DFT results

Calculations on Ta10Si6N (space group Pmma) (without spin polarization) with DFT-r2SCAN yield a density of 12.93 g/cm³, a cohesive energy of 7.27 eV/atom and a states at Fermi level of 0.473 per eV per atom.

Calculations on Al(OH)3 (space group P212121) with DFT-HSE06 yield a calculated band gap of 7.90 eV.

With DFT-r2SCAN, we obtain for RaRuO3 (space group Pm-3m) a shear modulus of 96 GPa and a Young's modulus of 241 GPa.

With DFT-r2SCAN, we obtain for La3Cu9Al2 (space group Immm) a bulk modulus of 79 GPa.